Calculated properties

ordered Sn0.5Ge0.5O2 in No. 82; GW (G₀W₀@HSE06); calculated energy gap: 6.2 eV
CaSnNb2O8 in No. 119; DFT (r2SCAN); R at 589 nm: 13.91 %; index of refraction n for 589 nm light: 2.190; optical extinction coefficient at a wavelength of 589 nm: 0.000; index of refraction n for 193 nm light: 2.305; optical extinction coefficient at a wavelength of 193 nm: 1.144
L10 NiPt in P4/mmm, +1.5% shear strain between [001] and [100]; PET-OMat-S (machine-learned potential); ΔE vs. the undeformed cell: 1.039 meV per atom; stress in shear: 1.670 GPa
MgCdZn2O4 in No. 160, +2% isotropic strain within the (11-20) plane; SCAN; m_e*: 0.19 m₀
Na2HgSnS2Te2 in No. 42, +1.5% [001] uniaxial strain, lateral dimensions fixed; hybrid DFT (HSE06); calculated energy gap: 0.7 eV
Co2NiGeSi2 in P4/mmm; DFT-PBEsol; volume per atom: 11 A^3/atom
Ni2OCl2 in No. 141; hybrid DFT (HSE06); calculated minimum direct band gap: 3.309 eV
ordered MnAl1.5Ga1.5 in No. 10; DFT (LDA); density of states within about 0.2 eV of the Fermi energy: 0.494 states/eV per atom; DOS spin polarization near E_F: -12.91 %; maximum site-projected spin moment: 1.652 Bohr magnetons